First-principles data

We ran G₀W₀@r2SCAN, with the vacuum from r2SCAN on the (111) surface of Y3ScO6 [Ibca] and found that its one-shot GW electron affinity at the most stable facet is 1.16 eV and its G0W0 ionization potential of the most stable surface is 7.49 eV.